Crystal; Space group; Method; Result
trigonal Bi1 Br6 In1 Mg1; P-31c; r2SCAN+rVV10; "unsigned quadrupole coupling constant (QCC) of Mg 0.448 MHz; max. NQR freq. (Mg) 0.134 MHz; V_zz(In) -0.53 ×10²¹ V/m²; EFG asymmetry (In) 0.00; unsigned quadrupole coupling constant (QCC) of In 9.83 MHz; max. NQR freq. (In) 1.64 MHz"
orthorhombic Ca1 O4 Si1 Zn1; Cmcm; r2SCAN; "unsigned quadrupole coupling constant (QCC) of Zn 22.6 MHz; max. NQR freq. (Zn) 6.17 MHz; V_zz(Si) 1.07 ×10²¹ V/m²; EFG asymmetry (Si) 0.91"
BeGa2I4; Cm; r2SCAN+rVV10; "unsigned quadrupole coupling constant (QCC) of Ga 9.84 MHz; max. NQR freq. (Ga) 5.41 MHz"
CoMnSc2O6; P21/c; r2SCAN+U; "unsigned quadrupole coupling constant (QCC) of Mn 17.6 MHz; max. NQR freq. (Mn) 5.21 MHz; V_zz(Sc) -4.62 ×10²¹ V/m²; EFG asymmetry (Sc) 0.99; unsigned quadrupole coupling constant (QCC) of Sc 24.6 MHz; max. NQR freq. (Sc) 4.71 MHz"
monoclinic Cs1 H1 I1 K1 O1; P21/m; r2SCAN+rVV10; "unsigned quadrupole coupling constant (QCC) of K 1.83 MHz; max. NQR freq. (K) 0.914 MHz; V_zz(O) 14.2 ×10²¹ V/m²; EFG asymmetry (O) 0.03; unsigned quadrupole coupling constant (QCC) of O 8.78 MHz; max. NQR freq. (O) 2.63 MHz"
orthorhombic Ba1 Cs1 S4 V1; Pnma; r2SCAN+rVV10; "unsigned quadrupole coupling constant (QCC) of Ba 37.3 MHz; max. NQR freq. (Ba) 20.3 MHz; V_zz(V) -0.60 ×10²¹ V/m²; EFG asymmetry (V) 0.52; unsigned quadrupole coupling constant (QCC) of V 0.756 MHz; max. NQR freq. (V) 0.157 MHz"
tetragonal Ga1 Mg1 Pt5; P4/mmm; r2SCAN; "unsigned quadrupole coupling constant (QCC) of Ga 6.72 MHz; max. NQR freq. (Ga) 3.36 MHz"
tetragonal Ru2 Ta1 V1; P4/mmm; r2SCAN; "unsigned quadrupole coupling constant (QCC) of V 1.34 MHz; max. NQR freq. (V) 0.288 MHz; V_zz(Ru) -1.68 ×10²¹ V/m²; EFG asymmetry (Ru) 0.00; unsigned quadrupole coupling constant (QCC) of Ru 18.7 MHz; max. NQR freq. (Ru) 5.61 MHz"